Task: estimate the PET-MAD-S 1.6 (machine-learned potential) result for an ultrathin sheet of SnCuS2 (P4mm, #99) (thickness 1 layer) (remark: doubtful: it includes the strain energy of another functional's geometry).
Answer: formation energy from the elements -0.1 eV/atom

Q: What does HSE give for the (100) face of SnPbSeTe (P4/nmm, #129) (6.6 Å thick film)?
A: The calculated band gap is 0.7 eV.